## wurtzite gallium(III) nitride, +4.5% biaxial strain in the (0001) plane, other dimensions held
HSE06@PBE results
computed VBM–CBM gap: 2.1 eV
measured: unstrained GaN (hexagonal, P63mc): band gap 3.4 eV